Calculated properties

With r²SCAN+rVV10, we obtain for a Cd-for-Li substitution (site 1 of 2) in rhombohedral Li2MgMnF6 [R3] (substituted fraction x = 1/8) a total spin moment per cell of 21 μB and a highest spin magnetic moment among all atomic sites of 4.395 μB. With r2SCAN, we obtain for a neutral Mg vacancy defect in tetragonal MgPd2Ag [P4/mmm] (supercell size: 32 atoms, reference: pure elements) an E_f of 3.00 eV. With AM05, we obtain for a (010) slab of monoclinic Y4N2Te3 [C2/m] (d_slab = 4.0 Å) a CBM depth below vacuum of 2.90 eV. Calculations on tetragonal Ti4RuFe3 [P4/mmm] with SevenNet-0 (machine-learned potential) yield an elastic modulus C44 of 16.67 GPa, a νH of 0.417, a polycrystalline longitudinal elastic wave velocity vl of 5.526 km/s, a polycrystalline transverse sound velocity of 2.085 km/s and a θD^el of 297.1 K. With PET-OMat-S (machine-learned potential), we obtain for a Bi-for-Sn substitution in orthorhombic SnAl4O7 [Pmn21] (substituted fraction x = 1/4) a substitution energy E_sub of 1.74 eV. With HISS, we obtain for a neutral Pt vacancy in IrPtSi [F-43m] (48-atom cell) a DOS near EF (about ±0.4 eV) of 0.255 states/eV per atom. Calculations on a sheet of rhombohedral CaBi2O4 [R-3m] (1L) with mBEEF yield a CBM effective mass of 1.77 m_0. Calculations on a sheet of orthorhombic HRhS2 [Pmn21] (layer count 3) with r²SCAN+D3(BJ) yield a hole effective mass (harmonic mean over directions) of 1.061 m_0. With OFR2, we obtain for a (001) slab of monoclinic Ta2WGe3Si3 [C2] (d_slab = 19.8 Å) a DOS near EF (about ±0.2 eV) of 0.459 states/eV per atom. Calculations on the (100) surface of Na2SrCoO4 [I-4] (8.5 Å film) with r²SCAN+rVV10 (remark: doubtful: it includes the strain energy of another functional's geometry) yield a surface energy per unit area of 1.01 J m-2. With r²SCANh, we obtain for Cd3Zn4O7 [Cm] a theoretical largest gap near EF of 0.969 eV and a theoretical gap between the highest occupied and lowest unoccupied levels of 0.969 eV. With PBEsol+U, we obtain for a Co-for-Ca substitution in cubic monocalcium silicate perovskite [Pm-3m] (25% Co-doped) (remark: doubtful: the cell's symmetry or starting geometry may have kept it from a lower structure) a highest spin magnetic moment among all atomic sites of 2.745 μB.